INT2 for Si–O bond cleavage in Si(OSiH3)3-OSiH3 (SiO2 cluster model) by aqueous HF2⁻ (3 further explicit waters, etchant at 1 mol/L, associative path; at this point: adduct) was studied in B3LYP-D4/C-PCM, where its d(Si–O) for the bond to the leaving group equals 1.876 Å, its interatomic distance between Si and F in the new bond equals 1.710 Å and its angle between the newly bound group and the leaving group at the reaction center equals 178 degrees.